DFT results

NiPd$_2$F$_8$(100) surface [C2/m], 4.5 Å film by r2SCAN (remark: not the ground state) => density of states within about 0.2 eV of the Fermi level 0.474 states/eV per atom, spin polarisation near the Fermi level -69.79 %, largest spin moment on one atom 1.011 μB
Al$_5$Ni$_4$Ti [P4/mmm] by PBEsol => density of states within about 0.2 eV of the Fermi level 0.492 states/eV per atom, shear modulus (Hill average) 84.68 GPa, Young's modulus (Hill average) 215.5 GPa, elastic constant C11 227.6 GPa, elastic constant C12 121.4 GPa, elastic constant C13 125.8 GPa
Ni$_3$CoFe(010) surface [Cmcm], 17.3 Å film by LDA => density of states within about 0.2 eV of the Fermi level 1.052 states/eV per atom, spin polarisation near the Fermi level -66.95 %, largest spin moment on one atom 2.674 μB
SnCu$_2$LaSb, film with its surfaces parallel to the (110) planes, about 9 Å thick ({100} on the underlying tetragonal axes), with Au for the outermost Cu by BLYP => density of states within about 0.2 eV of the Fermi level 0.427 states/eV per atom
Al$_3$Pd$_2$IrY$_3$(10$\bar{1}$0) surface [P$\bar{6}$2m], 18.1 Å film by HISS => density of states within about 0.2 eV of the Fermi level 0.468 states/eV per atom
GaPd$_2$SrSi [P4/nmm] by OFR2 => density of states within about 0.2 eV of the Fermi level 0.590 states/eV per atom
CrMn2Ga [P4/mmm] by PBEsol (remark: doubtful) => density of states within about 0.2 eV of the Fermi level 0.963 states/eV per atom, mean Fermi velocity 1.882 10⁵ m/s, spin polarisation near the Fermi level -63.76 %, shear modulus (Hill average) 97.55 GPa, Young's modulus (Hill average) 256.1 GPa, elastic constant C11 354.9 GPa
Rh$_3$Nb$_2$Mg(110) surface [P4/mmm], 6.2 Å film by HISS => density of states within about 0.2 eV of the Fermi level 0.528 states/eV per atom
La$_3$Ba(110) surface [P4/mmm], 10.5 Å film by vdW-DF-cx => density of states within about 0.2 eV of the Fermi level 1.725 states/eV per atom
CuNi$_5$(11$\bar{2}$0) surface [P$\bar{6}$m2], 6.1 Å film by HSE06 => density of states within about 0.2 eV of the Fermi level 0.259 states/eV per atom, spin polarisation near the Fermi level -6.25 %, largest spin moment on one atom 1.059 μB
ScNiC2 [P4/nmm], (100) surface, 5.0 Å film by PBEsol => density of states within about 0.2 eV of the Fermi level 0.503 states/eV per atom
ZnCo$_2$Sc$_3$(101) surface [P4/mmm], 11.8 Å film by PBEsol => density of states within about 0.2 eV of the Fermi level 0.887 states/eV per atom
Au5Ag2 [C2/c], (110) surface, 9.3 Å film by SG4 => density of states within about 0.2 eV of the Fermi level 0.299 states/eV per atom
Al$_4$PtRu$_3$(11$\bar{2}$0) surface [R$\bar{3}$m], 4.2 Å film by HSE06 => density of states within about 0.2 eV of the Fermi level 0.569 states/eV per atom
InMgCa(100) surface [P4/nmm], 13.3 Å film by HISS (remark: doubtful) => density of states within about 0.2 eV of the Fermi level 0.390 states/eV per atom
Sc2PdCuAl4 [Amm2] by r2SCAN => density of states within about 0.2 eV of the Fermi level 0.288 states/eV per atom
PdPtGe [P3m1], (11-20) surface, 4.1 Å film by LDA (remark: doubtful) => density of states within about 0.2 eV of the Fermi level 0.622 states/eV per atom
Ti$_5$O$_2$(001) surface [C2/c], 8.0 Å film by PBEsol => density of states within about 0.2 eV of the Fermi level 0.888 states/eV per atom
Sc$_5$NO$_5$(100) surface [C2/m], 4.7 Å film by r2SCAN => density of states within about 0.2 eV of the Fermi level 0.474 states/eV per atom
Ni$_2$Zr$_2$GeSb(110) surface [I$\bar{4}$2d], 6.3 Å film by HISS => density of states within about 0.2 eV of the Fermi level 0.214 states/eV per atom
Ga$_2$InTe$_4$ [I$\bar{4}$2m] by r2SCAN-L => density of states within about 0.2 eV of the Fermi level 0.359 states/eV per atom
NiSr$_2$O$_3$Cl(100) surface [P4/nmm], 9.5 Å film by r2SCAN => density of states within about 0.2 eV of the Fermi level 0.160 states/eV per atom, spin polarisation near the Fermi level 66.37 %, largest spin moment on one atom 0.999 μB
RuNiLaGe$_2$(100) surface [I$\bar{4}$m2], 6.1 Å film by SOGGA => density of states within about 0.2 eV of the Fermi level 0.547 states/eV per atom
In$_2$AuYb(001) surface [Cmcm], 11.3 Å film by HSE06 (remark: doubtful) => density of states within about 0.2 eV of the Fermi level 0.506 states/eV per atom